{"compound": "monoclinic ZrO2", "space_group": "P21/c", "system": "Ga on Zr's site next to Ge on Zr's site, charge 0, spin 1/2, about C1 symmetry, nucleus: Zr with 7 O at 2.09 to 2.25 Å, 3.36 Å from the atom with the most spin", "method": "r2SCAN on HSE06 geometries", "remark": "a lower, rearranged state exists; the isotropic part is numerically unsure by about 3 MHz; the isotropic part lacks core polarization; in a test radical the isotropic part was over 25% off the all-electron value", "⁹¹Zr Fermi contact term A_iso [MHz]": 4.58}
{"compound": "ordered Hf0.5Zr0.5O2", "space_group": "No. 7", "system": "pair made of lanthanum at the hafnium position and the hydrogen interstitial, polar orthorhombic phase, Hf and Zr in alternate (001) planes, charge +1, spin 1/2, about C1 symmetry, nucleus: Zr with 7 O at 2.02 to 2.30 Å, 4.01 Å from the atom with the most spin", "method": "DD-PBE0 on HSE06 geometries", "remark": "a lower, rearranged state exists; the isotropic part is numerically unsure by about 3 MHz; the isotropic part lacks core polarization", "⁹¹Zr Fermi contact term A_iso [MHz]": -14.3}